DFT results

Compound & System & Method & Remark & Shift of the lowest split CBM level upon doping [eV] & Bloch spectral weight of the lowest-lying level of the split CB edge [%] & Change in energy on doping of the second-lowest level arising from the conduction band edge splitting [eV] & CB-edge spectral weight in the 2nd-lowest split level [%] \\
\hline
oxygen-doped 2H-MoS2 (P63/mmc) at a doping concentration of 2.3×10²¹ cm⁻³ (6.25% of S sites) & layered crystal in bulk form, neutral dopant superlattice, r2SCAN+rVV10 cell parameters of the undoped host, SOC excluded & LAK on r2SCAN+rVV10 geometries & not checked against measurements & 0.044 & 70 & 0.170 & 25 \\